Crystal, Case, Functional, Remark, "E_a of defect diffusion in charge state +2, 100–400 °C [eV]", log10 of the Arrhenius prefactor of the diffusivity in cm²/s for charge +2 between 100 and 400 °C
"V_O defect in amorphous In-Ga-Zn oxide, In/Ga/Zn = 1/1/2", 162-atom sample no. 2, DD-PBE0 + transition-state theory with r²SCAN prefactors, a learned potential made the glass; not checked against measurements, 1.40, -1.1
"oxygen vacancy, low-density amorphous InGaZnO4, 5.24 g/cc", 168-atom sample no. 1, r²SCAN + transition-state theory, a learned potential made the glass; not checked against measurements; corrected for the glass's own relaxation, 1.22, -2.3
"V_O defect in amorphous In-Ga-Zn oxide, In/Ga/Zn = 3/1/1", 168-atom sample no. 1, HISS + transition-state theory with r²SCAN prefactors, a learned potential made the glass; not checked against measurements, 1.76, 0.0
"V_O defect in amorphous In-Ga-Zn oxide, In/Ga/Zn = 1/3/2", 168-atom sample no. 5, HSE06 (relaxed in HSE06) + transition-state theory with r²SCAN prefactors, a learned potential made the glass; not checked against measurements, 1.65, -0.5